{"compound": "AlInO3", "space_group": "No. 74", "system": "+2% equibiaxial strain in (010), other strain components zero", "method": "CHGNet 0.3.0+D3(BJ) (machine-learned potential)", "energy difference ΔE with respect to the unstrained lattice [meV/atom]": 11.43, "avg. in-plane stress (+ = tension) [GPa]": 8.645}
{"compound": "Sn2GeSeTe2", "space_group": "P-3m1", "system": "+3.6% shear strain between [0001] and [1-100]", "method": "r2SCAN", "energy difference ΔE with respect to the unstrained lattice [meV/atom]": 6.296, "shear stress τ [GPa]": 1.982}
{"compound": "Ge9Si", "space_group": "I-4m2", "system": "+1.2% shear strain between [001] and [100]", "method": "PET-MAD-S 1.6 (machine-learned potential)", "energy difference ΔE with respect to the unstrained lattice [meV/atom]": 0.458, "shear stress τ [GPa]": 0.545}
{"compound": "VTaO5", "space_group": "No. 31", "system": "(010)-plane biaxial strain: -0.8%", "method": "PET-OMAD-S+D3(BJ) (machine-learned potential)", "energy difference ΔE with respect to the unstrained lattice [meV/atom]": 1.970, "avg. in-plane stress (+ = tension) [GPa]": -3.008}
{"compound": "SnZnPd2La2", "space_group": "No. 7", "system": "(100)-plane biaxial strain: +2.4%", "method": "PET-OMAD-S (machine-learned potential)", "remark": "doubtful: it relaxed to a cell whose proportions differ from the given one's by over 8%", "energy difference ΔE with respect to the unstrained lattice [meV/atom]": 5.951, "avg. in-plane stress (+ = tension) [GPa]": 1.693}
{"compound": "calcium zirconate", "space_group": "No. 156", "system": "(0001)-plane biaxial strain: -1%", "method": "LDA", "energy difference ΔE with respect to the unstrained lattice [meV/atom]": 2.733, "avg. in-plane stress (+ = tension) [GPa]": -3.456}
{"compound": "Ca2Nb2O7", "space_group": "Fd-3m", "system": "+1% biaxial strain in the (110) plane", "method": "MACE-MPA-0+D3(BJ) (machine-learned potential)", "energy difference ΔE with respect to the unstrained lattice [meV/atom]": 2.383, "avg. in-plane stress (+ = tension) [GPa]": 2.845}
{"compound": "Cd3F2Br2Cl2", "space_group": "No. 69", "system": "+2% [010] uniaxial strain", "method": "PBEsol", "energy difference ΔE with respect to the unstrained lattice [meV/atom]": 1.320, "uniaxial stress σ (positive in tension) [GPa]": 0.733}
{"compound": "MoWS2Se2", "space_group": "No. 156", "system": "+1% [11-20] uniaxial strain", "method": "PET-OMat-S+D3(BJ) (machine-learned potential)", "energy difference ΔE with respect to the unstrained lattice [meV/atom]": 1.072, "uniaxial stress σ (positive in tension) [GPa]": 1.815}
{"compound": "B20 manganese monosilicide", "system": "-2.4% equibiaxial strain in (001), other strain components zero", "method": "MACE-MPA-0 (machine-learned potential)", "energy difference ΔE with respect to the unstrained lattice [meV/atom]": 18.41, "avg. in-plane stress (+ = tension) [GPa]": -10.72}
{"compound": "Ga2Fe3Mn3", "space_group": "No. 12", "system": "(010)-plane biaxial strain: +0.8%", "method": "PET-OMat-S (machine-learned potential)", "energy difference ΔE with respect to the unstrained lattice [meV/atom]": 0.633, "avg. in-plane stress (+ = tension) [GPa]": 1.000}
{"compound": "CsMgF3", "space_group": "Pm-3m", "system": "+2.4% biaxial strain in the (001) plane, other dimensions held", "method": "PET-MAD-S 1.6 (machine-learned potential)", "energy difference ΔE with respect to the unstrained lattice [meV/atom]": 7.965, "avg. in-plane stress (+ = tension) [GPa]": 3.340}
{"compound": "SnCu4SiO8", "space_group": "No. 10", "system": "(001)-plane biaxial strain: +1.5%", "method": "PET-OMat-S (machine-learned potential)", "energy difference ΔE with respect to the unstrained lattice [meV/atom]": 3.579, "avg. in-plane stress (+ = tension) [GPa]": 3.467}
{"compound": "hafnium diselenide", "system": "nanosheet, ε_biax = +1% in plane", "method": "r2SCAN+SOC", "energy difference ΔE with respect to the unstrained lattice [meV/atom]": 2.786, "average in-plane stress (tensile positive) [N/m]": 1.128}
{"compound": "TiHf2C3", "space_group": "No. 10", "system": "(001)-plane biaxial strain: -3.6%", "method": "PBEsol", "remark": "doubtful", "energy difference ΔE with respect to the unstrained lattice [meV/atom]": 54.58}
{"compound": "TiSiO4", "space_group": "F-43m", "system": "-0.75% biaxial strain in the (001) plane", "method": "SevenNet-0+D3(BJ) (machine-learned potential)", "energy difference ΔE with respect to the unstrained lattice [meV/atom]": 0.587, "avg. in-plane stress (+ = tension) [GPa]": -0.604}
{"compound": "InScY2N4", "space_group": "No. 12", "system": "+2% equibiaxial strain in (100), other strain components zero", "method": "PBE", "energy difference ΔE with respect to the unstrained lattice [meV/atom]": 13.03, "avg. in-plane stress (+ = tension) [GPa]": 7.595}
{"compound": "HfSn2S4Se2", "system": "sheet, -1.2% biaxial strain in its plane", "method": "PET-MAD-S 1.6 (machine-learned potential)", "energy difference ΔE with respect to the unstrained lattice [meV/atom]": 3.216, "average in-plane stress (tensile positive) [N/m]": -1.095}
{"compound": "InGa2AlSe6", "space_group": "R3", "system": "-3% uniaxial strain along [0001], other dimensions held", "method": "PBEsol", "energy difference ΔE with respect to the unstrained lattice [meV/atom]": 7.752, "uniaxial stress σ (positive in tension) [GPa]": -3.693}
{"compound": "AlTaO4", "space_group": "Pbcn", "system": "+0.5% biaxial strain in the (001) plane", "method": "PET-MAD-S 1.6 (machine-learned potential)", "energy difference ΔE with respect to the unstrained lattice [meV/atom]": 0.671, "avg. in-plane stress (+ = tension) [GPa]": 2.143}
{"compound": "SnTiBa2O6", "space_group": "No. 123", "system": "(001)-plane biaxial strain: +1.5%", "method": "MACE-MPA-0+D3(BJ) (machine-learned potential)", "energy difference ΔE with respect to the unstrained lattice [meV/atom]": 5.492, "avg. in-plane stress (+ = tension) [GPa]": 4.170}
{"compound": "Fe4NiMgO8", "space_group": "No. 160", "system": "(0001)-plane biaxial strain: -0.8%", "method": "rigid-ion Morse (force field)", "remark": "not the ground state", "energy difference ΔE with respect to the unstrained lattice [meV/atom]": 1.377, "avg. in-plane stress (+ = tension) [GPa]": -2.748}
{"compound": "Al3NPAs", "space_group": "No. 156", "system": "(0001)-plane biaxial strain: -0.8%", "method": "PBE", "energy difference ΔE with respect to the unstrained lattice [meV/atom]": 1.393, "avg. in-plane stress (+ = tension) [GPa]": -1.385}
{"compound": "BaSrTi2O6", "space_group": "P4/mmm", "system": "-1% uniaxial strain along [110]", "method": "PBE", "energy difference ΔE with respect to the unstrained lattice [meV/atom]": 1.049, "uniaxial stress σ (positive in tension) [GPa]": -2.480}
{"compound": "14H-SiC", "space_group": "P3m1", "system": "-1.2% biaxial strain in the (0001) plane", "method": "PET-MAD-S 1.6 (machine-learned potential)", "energy difference ΔE with respect to the unstrained lattice [meV/atom]": 5.344, "avg. in-plane stress (+ = tension) [GPa]": -6.979}
{"compound": "hexagonal LaCl3", "space_group": "P63/m", "system": "-0.8% biaxial strain in the (0001) plane", "method": "CHGNet 0.3.0 (machine-learned potential)", "energy difference ΔE with respect to the unstrained lattice [meV/atom]": 0.321, "avg. in-plane stress (+ = tension) [GPa]": -0.236}
{"compound": "indium monosulfide", "system": "nanosheet, uniaxial strain εyy = -0.8%, y in-plane and ⊥ shortest lattice vector", "method": "PET-OMAD-S+D3(BJ) (machine-learned potential)", "energy difference ΔE with respect to the unstrained lattice [meV/atom]": 0.351, "2D uniaxial stress σ (positive in tension) [N/m]": -0.440}
{"compound": "Ga7PAs6", "space_group": "No. 160", "system": "(0001)-plane biaxial strain: -3.6%", "method": "PET-MAD-S 1.6 (machine-learned potential)", "energy difference ΔE with respect to the unstrained lattice [meV/atom]": 30.11, "avg. in-plane stress (+ = tension) [GPa]": -6.338}
{"compound": "BaSrIrO4", "space_group": "I4mm", "system": "-3% biaxial strain in the (001) plane, other dimensions held", "method": "SevenNet-0 (machine-learned potential)", "energy difference ΔE with respect to the unstrained lattice [meV/atom]": 24.00, "avg. in-plane stress (+ = tension) [GPa]": -9.588}
{"compound": "Ba2Bi2O5", "space_group": "P21/c", "system": "+1.2% biaxial strain in the (001) plane", "method": "CHGNet 0.3.0 (machine-learned potential)", "energy difference ΔE with respect to the unstrained lattice [meV/atom]": 1.155, "avg. in-plane stress (+ = tension) [GPa]": 0.721}
{"compound": "MoSnSe4", "system": "nanosheet, uniaxial strain εyy = +0.8%, y in-plane and ⊥ shortest lattice vector", "method": "PET-OMat-S (machine-learned potential)", "energy difference ΔE with respect to the unstrained lattice [meV/atom]": 0.392, "2D uniaxial stress σ (positive in tension) [N/m]": 0.412}
{"compound": "PtHfS4", "space_group": "No. 10", "system": "(100)-plane biaxial strain: -2.4%", "method": "SevenNet-0+D3(BJ) (machine-learned potential)", "energy difference ΔE with respect to the unstrained lattice [meV/atom]": 8.491, "avg. in-plane stress (+ = tension) [GPa]": -3.011}